Calculated properties

Ru4Co2PdNi [Amm2], on the lattice of Fe4Co2PdNi; GGA-PBEsol; density of states within about 0.2 eV of the Fermi level: 1.297 states/eV per atom; spin polarisation near the Fermi level: -5.54 %; largest spin moment on one atom: 0.819 μB
TiWMoCo [Imm2]; PBEsol+SOC; net magnetic moment: 0.3 μB per atom
Na2FeBr4 [Cmmm], parallel spin configuration; HLE17; largest spin moment on one atom: 3.551 μB
BaVO2H [P4/mmm]; SCAN+rVV10; net magnetic moment: 0.4 μB per atom
Ga2Al3NP4 [R3m]; B1WC; calculated smallest direct gap: 1.174 eV
KScSSe [R3m]; MS2; volume: 24 Å³ per atom
C8H6Te2 [P21/c], at a pressure of 2 GPa; r²SCAN+D3(BJ) (remark: doubtful); mean electron effective mass: 1.47 electron masses
BaRhIrSn2 [I-4m2], (100) plane strained biaxially by +2.4%; r²SCAN; volume: 25 Å³ per atom
Au3TaSe4 [Ima2]; r²SCAN; density of states within about 0.4 eV of the Fermi level: 0.362 states/eV per atom; energy relative to the P-43m order: 155.8 meV/atom
MgBi2Te4 [R-3m]; evGW0@PBEsol; calculated smallest direct gap: 1.105 eV
Fe2CoPt3 [Cmmm]; EAM (force field); volume: 13 Å³ per atom
Sc6CuGa2 [P-62m]; MACE-MPA-0 (machine-learned potential); formation energy: -0.4 eV per atom
K2Sn2O5 [C2/m]; B3LYP; calculated band gap: 3.2 eV
Zr4HfAlN6 [C2/m], under biaxial strain of +1% in the (001) plane, other dimensions fixed; GGA-PBEsol; density of states within about 0.4 eV of the Fermi level: 0.281 states/eV per atom; energy relative to the unstrained cell: 3.322 meV/atom; mean in-plane stress, positive in tension: 4.207 GPa
CaInVF6 [P312], uniaxial strain ε = -1% along [0001]; r²SCAN; volume: 17 Å³ per atom
Sn3Cd3STe5 [Cm]; GGA-PBEsol; formation energy: -0.3 eV per atom
Y2ScInN4 [I-4m2]; r²SCAN; density: 6.081 g/cm³; mean distance to the nearest neighbour: 2.326 Å; lattice constant a: 4.775 Å; lattice constant c: 9.428 Å; mean distance from the In site to its 2 nearest neighbours: 2.358 Å
MoGa6 [Fm-3m]; PET-OMat-S (machine-learned potential) (remark: without LO-TO splitting); highest zone-center phonon frequency: 242 cm⁻¹
SiTe [Cmc21], uniaxial strain ε = +1.5% along [001]; rev-vdW-DF2; calculated band gap: 0.3 eV [lab value: unstrained SiTe (amorphous): optical gap = 1.24 eV (mobility edge to mobility edge transition, pump-probe reflectivity)]
Mo3Co3Ru2 [Pmm2]; AM05 (remark: doubtful: it includes the strain energy of another functional's geometry); formation energy: 0.2 eV per atom
La5AgS8 [I-4], +1.6% biaxial strain in the (100) plane; MACE-MPA-0 (machine-learned potential); volume: 24 Å³ per atom
Fe5PtNi6 [Immm]; EAM (force field); lowest optical phonon at the zone centre (negative if imaginary): 79.02 cm⁻¹
monteponite (CdO), uniaxial strain ε = +2.25% along [001]; r²SCAN; lowest optical phonon at the zone centre (negative if imaginary): 206.6 cm⁻¹
BaSc2SnO6 [P4/mmm]; MS-PBEl; volume: 14 Å³ per atom
Nb3W5 [Im-3m], (001) plane strained biaxially by -1.2%; HSE; calculated band gap: 0.0 eV
Heusler FeCo2Ge, (110) plane strained biaxially by -3%; GGA-PBEsol (remark: doubtful: the average over energy may be far from the value at the Fermi level itself, and can even change the other way); density of states within about 0.2 eV of the Fermi level: 1.049 states/eV per atom
Al4S2Se3Te [Pm]; rev-vdW-DF2; formation energy: -0.8 eV per atom
UIn [P4/mmm]; r²SCAN (remark: doubtful); net magnetic moment: 1.1 μB per atom
CrMoB2 [Amm2]; GGA-PBEsol; formation energy: -0.5 eV per atom
PbCd3Se2S2 [P1], P1 ordered phase, 50% dissimilar pairs; SevenNet-l3i5 (machine-learned potential); formation energy: -0.5 eV per atom
Ti2Ta5 [I4/mmm], -2.4% biaxial strain in the (100) plane; EAM (force field); energy relative to the unstrained cell: 10.45 meV/atom; mean in-plane stress, positive in tension: -3.806 GPa
Ti6CuRhPt4 [Pmmm]; r²SCAN; volume: 15 Å³ per atom